Calculated properties

Compound & Symmetry & Case & Theory & Remark & Result \\
\hline
polar orthorhombic (Pca21) ZrO2 with Ti on 6.25% of the cation sites & - & (001) film at 0% biaxial strain, one quasi-random Zr30Ti2O64 cell & r2SCAN+rVV10 & - & density 5.952 g/cm^3; effective infrared-active mode frequency 293 cm⁻¹ \\
non-crystalline In–Ga–Zn oxide with [In]:[Ga]:[Zn] = 2:1:1 & - & Zn atom (bonded to 3 O; 3.93 Å from the defect) at interstitial H (charge +1; as a hydroxyl; nearest metals Zn at 2.4 Å, Ga at 2.5 Å, In at 2.6 Å, In at 2.7 Å and In at 2.7 Å) & LAK on r2SCAN geometries & such values missed their lab check; a learned potential made the glass & QCC C_Q for Zn-67 55.9 MHz \\
isolated Li atom dissolved in a-SiOₓ of composition x = 1.5 & - & Fermi level in the centre of the gap & r2SCAN & not checked against measurements; the glass is a bond-switching model & charge state with the lowest formation energy 1 e \\
gas-phase ion-pair process e⁻ + Ni(OH)$_{2}$ → Ni(OH)⁺ + OH⁻ + e⁻ & - & - & PBE0-D3(BJ)//ωB97X-D3(BJ) & not checked against measurements & thermochemical threshold E$_{th}$(0 K) 10.76 eV \\
single Y atom inserted into an amorphous SiCN:H network with 39 at.% H & - & net charge +1, mean of per-cell minimum-energy sites & r2SCAN & this method missed its lab check; the glass is a bond-switching model & d$_{NN}$ of Y 2.11 angstrom \\
gas-phase dissociative ionization e⁻ + AlH3(PMe3) → AlH3⁺ + PMe3 + 2 e⁻ & - & - & PBE0-D3(BJ)//ωB97X-D3(BJ) & not checked against measurements & thermochemical threshold E$_{th}$(0 K) 11.47 eV \\
YRh$_{2}$Si$_{2}$ & I4/mmm, no. 139 & r2SCAN-optimized geometry & PBEsol & - & specific Sharvin conductance, (001) plane 0.595 ×10¹⁵ S/m²; specific Sharvin conductance, (100) plane 0.437 ×10¹⁵ S/m²; specific Sharvin conductance, (110) plane 0.425 ×10¹⁵ S/m²; specific Sharvin conductance, (101) plane 0.462 ×10¹⁵ S/m²; specific Sharvin conductance, (111) plane 0.449 ×10¹⁵ S/m² \\
substrate-free ZrO$_{2}$ film with a thickness of 2 cation layers, cut parallel to the (111) plane of the polar Pca21 crystal & - & polar axis ∥ c, 1×2 cell (92 Å²), 1 O²⁻ per cell adsorbed on the (+) face and as many removed from the (−) face, signs from as-cut P & r2SCAN+rVV10 & not checked against measurements; the film left that phase as it relaxed, and what it became depends on the search & slab energy in excess of the bulk crystal divided by the total area of both surfaces 1.321 J/m²; E − E(bulk monoclinic P21/c) 977.9 meV per cation; energy change relative to the bare film per pair of surface charges added (negative = favorable) -1.501 eV; vacuum level difference between the polar faces (positive minus negative) 0.04 eV \\
monoclinic HfO$_{2}$ & - & Si substitutional on Hf (Si$_{Hf}$), charge +1, spin 1/2, about C1 symmetry, nucleus: Hf with 7 O at 2.03 to 2.27 Å, 2.15 Å from the atom with the most spin & DD-PBE0 on HSE06 geometries & - & Voronoi spin population of the atom -0.003 electrons \\
non-crystalline In–Ga–Zn oxide with [In]:[Ga]:[Zn] = 2:1:2 & - & O atom (neighbours Ga at 1.85 Å (which has 3 O), Ga at 1.88 Å (5 O), Zn at 2.11 Å (4 O), Zn at 2.14 Å (5 O); 3.43 Å from the defect) at an O vacancy (charge +1; the missing O was bonded to 1 In, 1 Ga and 1 Zn; nearest metals Ga at 1.9 Å, Zn at 2.1 Å, Zn at 2.6 Å, In at 3.0 Å and Ga at 3.7 Å) & r2SCAN & a learned potential made the glass; this form is never the stable one in HSE06 & spin-up minus spin-down s-electron count in the atomic PAW sphere 0.004 electrons; p contribution to the atom's net spin in its projector augmented-wave (PAW) sphere 0.054 electrons \\
the gas-phase dissociation TeEtCl⁻ → TeEt + Cl⁻ & - & - & ωB97M-V//ωB97X-D3(BJ) & not checked against measurements & D(0 K) 0.57 eV \\
Rb$_{2}$Zn$_{5}$Sb$_{4}$ & Cmcm, no. 63 & crystal structure from r2SCAN, cell edges b, a, c in order of increasing length & r2SCAN + spin-orbit coupling & without dispersion, so weakly bound layers or chains may lie too far apart; its Fermi surface is small, so slight doping could change this greatly; it has a gap, or nearly one, in some functional, so may be no metal & ρ₀λ product along a (constant mean free path approximation) 304 ×10⁻¹⁶ Ω m²; resistivity–mean free path product for transport along b, constant-λ approximation 419 ×10⁻¹⁶ Ω m²; (ρ₀λ)_c, constant mean free path 391 ×10⁻¹⁶ Ω m²; resistivity times electron mean free path (same λ for all states, from the directional mean of the conductivity) 364 ×10⁻¹⁶ Ω m² \\
wurtzite AlN & P63mc & O migration by the interstitial mechanism, path: the lowest for long-range travel, charge 0 & HSE06 & not checked against measurements & lowest principal value of the migration dipole tensor, P$_{saddle}$ − ⟨P$_{ground}$⟩ with the ground state averaged over its orientations (positive when it dilates the lattice) -7.4 eV; middle principal value of the elastic dipole difference between the transition state and the orientational average of the ground state, positive for expansion 2.0 eV; highest principal value of the activation elastic dipole tensor (saddle point minus orientation-averaged ground state, positive for expansion) 7.6 eV \\
non-crystalline In–Ga–Zn oxide with [In]:[Ga]:[Zn] = 4:2:3 & - & In atom (bonded to 4 O and 1 H; to 5 O without the defect; 2.05 Å from the defect) at an O vacancy holding one H (charge +1; as H on metal; the missing O was bonded to 2 In and 2 Zn; nearest metals Zn at 1.8 Å, Zn at 1.9 Å, In at 2.0 Å, In at 2.6 Å and In at 3.7 Å) & LAK on r2SCAN geometries & such values missed their lab check, which had only other elements; a learned potential made the glass; the sign means little, as η is near 1 & ¹¹⁵In quadrupolar coupling constant C_Q -331 MHz \\
the reaction CH3OH* + Cl* → CH3O* + HCl* on Rh(111) precovered with 6.0 Cl per nm² & - & 1.01 nm² cell & harmonic transition-state theory on rev-vdW-DF2 & this method missed its lab check on clean surfaces' barriers & base-10 logarithm of the per-site forward rate constant in s⁻¹ at 200 °C and unit coverages -2.7; base-10 logarithm of the per-site forward rate constant in s⁻¹ at 300 °C and unit coverages 0.1; base-10 logarithm of the per-site forward rate constant in s⁻¹ at 400 °C and unit coverages 2.1; log10 of the site-normalized backward rate constant in s⁻¹ at unit coverages, 300 °C 8.7 \\
the reaction SiClCH3* → SiCH3* + Cl* on Si-terminated NiSi2(111) & - & - & harmonic transition-state theory on RPBE//rev-vdW-DF2 & - & decadic logarithm of the forward rate coefficient in s⁻¹ at 200 °C 10.1; decadic logarithm of the forward rate coefficient in s⁻¹ at 300 °C 10.6; decadic logarithm of the forward rate coefficient in s⁻¹ at 400 °C 10.9; log10 of the site-normalized backward rate constant in s⁻¹ at unit coverages, 300 °C 7.8 \\
a single Ir adatom on bare NiSi(010), in the setting Pnma, whose b is the shortest axis & - & - & RPBE & the same calculation in r2SCAN+rVV10 missed its lab check on metal adatoms; the adatom is metastable, as it's lower once it enters or rearranges the surface; the thin slab distorts; the surface is metastable, as it has a lower form & adatom binding energy relative to the free atom (negative = bound) -7.175 eV \\
wurtzite-structure GaN containing 25 at.% calcium and 25 at.% titanium relative to total cations & - & σ = 0, single SQS configuration, Ga$_{24}$Ca$_{12}$Ti$_{12}$N$_{48}$ & LDA & not checked against measurements & a lattice parameter 3.338 angstrom; c 5.179 angstrom \\
Ti(N(CH$_{3}$)$_{2}$)2Cl$_{2}$* + AlH$_{3}$* → Ti(N(CH$_{3}$)$_{2}$)2Cl* + AlH$_{3}$Cl* on the Al-terminated Al$_{3}$Ti(110) surface & - & - & r2SCAN+rVV10//rev-vdW-DF2 & this method puts whole depositions too far uphill & reaction energy relative to isolated adsorbed species, without coadsorbate interactions -0.04 eV \\
gaseous SF5Br⁻ & - & doublet, anion of: bromopentafluorosulfur & ωB97X-D3(BJ) & - & net Hirshfeld charge on the S atom 0.42 e; Hirshfeld q$_{min}$(F) -0.21 e; maximum Hirshfeld partial charge among the F atoms -0.16 e; net Hirshfeld charge on the Br atom -0.42 e; S Hirshfeld spin population 0.22; lowest Hirshfeld spin population among the fluorine atoms 0.00 \\
a-Al$_{2}$O$_{3}$ (7.2 OH/nm²) & - & B atom (bonded to 3 H, and to O of the surface) of intact adsorbed BH3, at a coverage of 0.90/nm² & r2SCAN on r2SCAN+rVV10 geometries & one small patch, and a learned potential made the glass; the surface is metastable, as it has a lower form; a bond of the surface opens & initial-state Bader charge of B (no core hole) 1.90 e; Bader charge of B with the core hole (hole charge included) 0.34 e; extra electrons in the adsorbate's Bader volumes with the core hole relative to the ground state (overestimate of charge transfer) 0.37 \\
gas-phase dissociative electron attachment e⁻ + In(OiPr)2 → In(OiPr) + OiPr⁻ & - & - & PBE0-D3(BJ)//ωB97X-D3(BJ) & not checked against measurements & thermochemical threshold E$_{th}$(0 K) -0.42 eV \\
interstitial O near the interface of orthorhombic HfO2(100) on amorphous SiO2 & - & 1.3 Å into the amorphous SiO2 from interface 1, bonded to 1 O + 1 Si at charge 0, bonded to 1 Hf + 1 Si at charge -2 & r2SCAN & one site in one model; shallow levels aren't counted & stable charge state with the Fermi level at the VBM of orthorhombic HfO$_{2}$ 0.00 e; stable charge q for E$_{F}$ at the CBM of orthorhombic HfO$_{2}$ -2 e \\
non-crystalline In–Ga–Zn oxide with [In]:[Ga]:[Zn] = 3:2:1 & - & O atom (bonded to 2 In, 1 Ga and 1 Zn; 3.72 Å from the defect) at interstitial H (charge +1; as a hydroxyl; nearest metals In at 2.5 Å, In at 2.7 Å, In at 2.7 Å, In at 2.9 Å and Ga at 2.9 Å) & r2SCAN & not checked against measurements; a learned potential made the glass; without the cell's charged background, about 0.2 eV higher per unit of positive charge; with the core hole its sign may differ & initial-state O 1s binding energy relative to the average for oxygen in the defect-free film 0.47 eV; initial-state O 1s core-level binding energy shift relative to the same atom in the defect-free structure 0.09 eV \\
adsorbed HF on Co/Si-terminated CoSi(100) & - & - & detailed balance with unit sticking on r2SCAN+rVV10//rev-vdW-DF2 & the same calculation in rev-vdW-DF2 missed its lab check on binding energies; the slab's lower magnetic state isn't used & base-10 logarithm of the desorption rate constant in s⁻¹ at 200 °C 10.2; base-10 logarithm of the desorption rate constant in s⁻¹ at 300 °C 10.8; base-10 logarithm of the desorption rate constant in s⁻¹ at 400 °C 11.2 \\
clean Mo(110) surface & - & reaction MoCp2H2 → MoH(C5H5)2* + H* (MoCp2H2 = bis(cyclopentadienyl)dihydridomolybdenum) at a full inhibitor layer of (dimethylamino)trimethylsilane (bound by SiMe3(NMe2) → SiC5H14N* + ½ H2; 2.0 per nm²), 1.54 nm² periodic slab model & r2SCAN+rVV10 & not checked against measurements; the inhibitors move aside, over an unknown barrier & ΔE, separated reactants → adsorbed products -1.81 eV \\
diamond-cubic Ge & Fd-3m, no. 227 & interstitial C atom (C$_{i}$), most stable configuration on the diffusion path & r2SCAN & this method missed its lab check & relaxation volume ΔV$_{rel}$ of the 0 charge state 13.3 Å^3 \\
C & Fd-3m, no. 227 & substitutional As impurity (As$_{C}$), spin magnetic moments of 0 and 1 μB in charge states +1 and 0, respectively & r2SCAN & depends on the cell's size & offset ΔQ of the potential energy curve minima for charge states +1 and 0 0.37 amu^½ Å; ΔR$_{max}$ between charge states +1 and 0 0.04 angstrom \\
the reaction SiH2N(C(CH3)(NCH3))(CH3)* → SiHN(C(CH3)(NCH3))(CH3)* + H* on Ru(0001) & - & - & optB88-vdW//rev-vdW-DF2 & not checked against measurements & reaction energy relative to isolated adsorbed species, without coadsorbate interactions -0.12 eV \\
aqueous cleavage of the Si-N bond of SiCl(OH)2-NHSiH3 (a cluster model of nitride with leftover Cl) by H3PO4 & - & 3 additional explicit water molecules, 1 M etchant, associative mechanism & r2SCAN-D4/SMD//B3LYP-D4 & this method missed its lab check & Gibbs free energy of the product complex relative to the separated reactants at 25 °C -38.4 kJ/mol \\
methylated amorphous SiO2 (a model of SiOCH), with 2.8 Si-CH3 and 1.4 OH per nm² & - & reaction Ru(dmbd)(CO)3 → Ru(dmbd)(CO)2* + CO (Ru(dmbd)(CO)3 = tricarbonyl(2,3-dimethylbutadiene)ruthenium), 1.45 nm² cell, gas at 10 Pa & transition-state theory on HSE06-D3(BJ)//r2SCAN+rVV10 & not checked against measurements; one patch of a glass that a learned potential made; the slab may have a lower form & k$_{B}$ T² d ln k$_{des}$/dT for the gaseous product at 250 °C 0.29 eV; log10 of the desorption rate constant of the gaseous product in s⁻¹ at 250 °C 12.7 \\
TiN(100) surface without adsorbates & - & reaction Ru(dmbd)(CO)3 → Ru(dmbd)(CO)2* + CO* (dissociative adsorption; dmbd = 2,3-dimethylbutadiene), 1.16 nm² simulation cell & rev-vdW-DF2//r2SCAN+rVV10 & r2SCAN+rVV10 missed its lab check on barriers; a further reaction gives a lower product & activation energy of the reverse reaction 0.17 eV \\